First-principles data

Formula  Space group  System  Theory  Remark  Result
HfC  Fm-3m  Ge migration by the vacancy mechanism, on C's site, paired with a vacancy of C  DFT-r2SCAN  this method missed its lab check  Q at fixed vacancy concentration 3.47 eV
clean Cu(111) surface  -  N atom (bonded to 2 C and Zr; N-C 1.44 to 1.45 Å, N-Zr 2.05 Å) of intact adsorbed Zr(NMe2)4, adsorbate coverage of 0.67 per nm²  RPBE ΔSCF on r2SCAN+rVV10 geometries  its lab check passed, but had no case like this  BE(N 1s) relative to the Fermi edge with single-line experimental calibration 397.96 eV
Ni3Al  Pm-3m  L12 structure, in tension along [111], other stresses relaxed  DFT-PBEsol  not checked against measurements; approximate; only a few wavevectors were tested  ideal strength (true stress, limited by phonon instability) 28.8 GPa; tensile engineering strain at first instability 12.0 %
hydroxylated α-cristobalite SiO2(101) (single silanols, 4.9 OH/nm²)  -  those unreacted O-H bonds that were held in place (2 per cell) around the step Zn-O-H* + HfCl4 → Zn-O-HfCl3* + HCl (earlier: ZnMe2 binds at O-H and loses Me as CH4, then H2O replaces the grafted group's Me with OH, releasing CH4), cell area 1.6 nm²  finite-field PBEsol  not checked against measurements; the product may have lower forms; each bond is taken as a local mode  combined infrared band strength of their stretches following the step, for polarisation normal to the surface 14 km/mol